First-principles data

At the DFT (r2SCAN) level, the YNi4Sb2 (1 0 0) surface (P42/mnm, No. 136) (3.7 Å thick) shows a surface energy σ of 1.40 J m-2.

According to DFT (r2SCAN), the (010) surface of Ga2BP3 (Cm) (16.3 Å film) has a surface energy σ of 0.91 J m-2.